According to DFT-r2SCAN, Sb-site S in Al<sub>6</sub>P<sub>5</sub>Sb (C2) (1 in every 4 substituted) has an a of 12.41 Å, a b of 5.544 Å, a unit-cell parameter c of 7.870 Å, an average distance from the dopant site to its 4 nearest neighbors of 2.451 Å and a volumetric strain based on volume per atom of -1.907 %.